- extra copper atom in amorphous hydrogenated silicon carbide (a-SiC:H) with H content of 42%, charge state +1, averaged over cells: r2SCAN (remark: the glass is a bond-switching model) strain energy of the glass (at the transition state of migration) 1.53 eV